Computed values

PET-OMat-S (machine-learned potential) gives Bi substituting for Al in NbRu2Al [Fm-3m] (1 in 8) an energy of substitution of 3.42 eV.
DFT (LDA) gives Ta_Mg in karrooite (MgTi2O5) [Cmcm] (1 of 6 replaced) (remark: doubtful: it includes the strain energy of another functional's geometry) an energy of substitution of 1.57 eV.
rev-vdW-DF2 predicts that Rh_Nb in Nb3Ir [Pm-3n] (1 of 24 replaced) (remark: doubtful: it includes the strain energy of another functional's geometry) has an energy of substitution of 0.09 eV.
vdW-DF2 gives O_C (site 2 of 3) in Ti4W4C5 [R3m] (1 of 10 replaced) an energy of substitution of -2.37 eV.